PET-OMAD-S (machine-learned potential) gives Al2Zr5C3 (No. 166) (+3% uniaxial strain along [11-20]) a volume of 16.4 Å³ per atom.